Q: What does harmonic transition-state theory on rev-vdW-DF2 give for the decomposition of adsorbed SiI2N(C(CH3)(NCH3))(CH3) to adsorbed SiIN(C(CH3)(NCH3))(CH3) and adsorbed I over the Co/Si-terminated (110) surface of CoSi2 (remark: this method missed its lab check on barriers)?
A: The log10 of the forward rate constant in s⁻¹ (200 °C) is 9.9, the log10 of the forward rate constant in s⁻¹ (300 °C) is 10.3, the log10 of the forward rate constant in s⁻¹ (400 °C) is 10.7 and the log10 of the backward rate constant in s⁻¹ (300 °C, per site at unit coverages) is 9.1.